Calculated properties

Task: estimate the BEEF-vdW result for Sr3CaPt2Cu2Al8 [Cm] (remark: doubtful: it includes the strain energy of another functional's geometry).
Answer: energy of mixing from Sr2PtCuAl4 and Ca2PtCuAl4 in the Amm2 structure 6.064 meV/atom

Task: estimate the r2SCAN+SOC result for SrCaPtCuAl4 [Pm] (remark: doubtful: it includes the strain energy of another functional's geometry).
Answer: energy of mixing from Sr2PtCuAl4 and Ca2PtCuAl4 in the Amm2 structure 9.378 meV/atom